Calculated properties

We ran HSE06 hybrid DFT on a (101) slab of tetragonal CuInSn (P4_2/mmc) (14.6-Å-thick slab) (remark: doubtful: it includes the strain energy of another functional's geometry) and found that its surface formation energy is 0.61 J m⁻².

We ran GGA-PBEsol on a (100) slab of orthorhombic Ta3WMo2 (Cmmm) (4.6-Å-thick slab) and found that its surface formation energy is 2.92 J m⁻².